{"formula": "InGaAl10Sb2As10", "sg": "Fmm2", "xc": "HSE", "remark": "doubtful: it includes the strain energy of another functional's geometry", "E_mix (ref. InAl₅SbAs₅ and GaAl₅SbAs₅, both Pmm2) [meV per atom]": 0.565}